compound & system & method & remark & result \\
\hline
bare Ru(0001) surface & C atom (in C10H9Ru; bonded to H, 2 C and Ru; one of 7 alike) of the adsorbed product of the step RuCp2 → C10H9Ru* + H* (RuCp2 dissociates at a C-H bond of a ring), 0.99 nm⁻² coverage & PBEsol ΔSCF on r2SCAN+rVV10 geometries & its lab check passed, but had no case like this; the product may have lower forms; the hole is probably overscreened in this small cell; a charge-transfer final state, so the main line may lie higher & C 1s binding energy (referenced to the Fermi level, calibrated to one measured line) 284.92 eV \\
fluorinated m-HfO$_{2}$($\bar{1}$11) at a coverage of 18.3 F atoms nm⁻² & C atom (bonded to 2 H, C and S) of intact adsorbed EtSH, 0.76 nm⁻² coverage & r2SCAN ΔSCF on r2SCAN+rVV10 geometries & its lab check passed, but had no case like this; the surface is metastable, as it has a lower form; a bond of the surface opens & C 1s core ionization energy (relative to the vacuum level of the surface with no adsorbate, calibrated using one experimental peak) 291.53 eV \\
OH-terminated α-quartz SiO$_{2}$(0001) with 9.7 OH nm⁻² as geminal silanols & C atom (in C12H31N4W; bonded to 3 H and C; one of 6 alike) of reacted W(NtBu)2(NMe2)2 (turned into C12H31N4W (with H from the slab, on O)), 0.70 nm⁻² coverage & PBEsol ΔSCF on r2SCAN+rVV10 geometries & its lab check passed, but had no case like this; other products may be lower & C 1s core ionization energy (relative to the vacuum level of the surface with no adsorbate, calibrated using one experimental peak) 290.02 eV \\
bare Si(100), with buckled dimers (p(2×2)) & C atom (bonded to 3 H and C; one of 4 alike) of intact adsorbed Si(OEt)4, coverage 0.85 per nm² & PBEsol ΔSCF on r2SCAN+rVV10 geometries & its lab check passed, but had no case like this; at best metastable, as a reacted form is lower & C 1s core ionization energy (relative to the vacuum level of the surface with no adsorbate, calibrated using one experimental peak) 290.10 eV \\
bare Mo(110) surface & C atom (bonded to H and 2 C, and to 2 Mo of the surface) of intact adsorbed aniline, 0.89 nm⁻² coverage & PBEsol ΔSCF on r2SCAN+rVV10 geometries & its lab check passed, but had no case like this & C 1s binding energy (referenced to the Fermi level, calibrated to one measured line) 284.73 eV \\
hydroxyl-terminated α-Al$_{2}$O$_{3}$(0001) at a bridging OH coverage of 15.3 nm⁻² & C atom (in C4H12NSi; bonded to 2 H, N and C; one of 2 alike) of the adsorbed product of the step O-H* + SiH2(NEt2)2 → O-SiH2(NEt2)* + HNEt2, 0.73 nm⁻² coverage & r2SCAN ΔSCF on r2SCAN+rVV10 geometries & its lab check passed, but had no case like this; the product may have lower forms & C 1s core ionization energy (relative to the vacuum level of the surface with no adsorbate, calibrated using one experimental peak) 290.14 eV \\